formula, space group, theory, result
Ta5VAu2, P-4m2, MACE-MPA-0 (machine-learned potential), softest optical mode frequency at q = 0 (negative if unstable) 56.31 cm-1
Ba₁₀N₄SeS₃, "P1, no. 1", r2SCAN, V/N 31.1 Å³/atom